monoclinic ZrO2 (P21/c), Ge–Ge complex (Ge_Zr–Ge_Zr), charge +1, spin 1/2, about Ci symmetry, nucleus: Zr with 7 O at 2.03 to 2.44 Å, 3.92 Å from the atom with the most spin, mean of 2 alike | HSE06 (remark: the isotropic part lacks core polarization) | ⁹¹Zr dipolar hyperfine term T (A∥ = a_iso + 2T) -0.30 MHz
gaseous GaMe(NH2), name: amido(methyl)gallium | binary-encounter-Bethe (BEB) theory on G0W0 levels//ωB97X-D3(BJ) (remark: not checked against measurements) | total ionisation cross section σ_ion for 50 eV electrons 9.16 Å² | total ionisation cross section σ_ion for 70 eV electrons 9.61 Å² | total ionisation cross section σ_ion for 100 eV electrons 9.34 Å² | total ionisation cross section σ_ion for 200 eV electrons 7.58 Å² | total ionisation cross section σ_ion for 500 eV electrons 4.68 Å² | total ionisation cross section σ_ion for 1000 eV electrons 2.94 Å²